First-principles data

The Si(C)–Mg(Si) center in 4H-SiC (on the hexagonal site of Si and the quasi-cubic site of C, magnetic moment 2 μB at charge +2 and 1 μB at charge +1, metastable configuration at charge +2) was studied in r2SCAN + one-dimensional multiphonon theory with HSE06 coupling (remark: it has rearranged away from the named sites; one charge is never the lowest (negative U); from an extrapolated curve; other routes probably dominate; such values missed their lab check badly, and real capture can be far faster), where its direct multiphonon capture cross-section at 300 K (electron capture at charge +2) equals 2.7e-23 cm².